Simulation summary

formula & space group & system & method & atomic volume [A^3/atom] \\
\hline
Li$_2$Cu$_2$NCl & No. 71 & +0.5% isotropic strain within the (010) plane & r2SCAN & 16 \\
AuCuIn$_8$ & No. 21 & -1.5% isotropic strain within the (001) plane & PBEsol & 23 \\
In$_2$GaN$_3$ & No. 139 & - & PET-OMat-S (machine-learned potential) & 12 \\
L12 Pd$_3$Au & - & - & PBE & 16 \\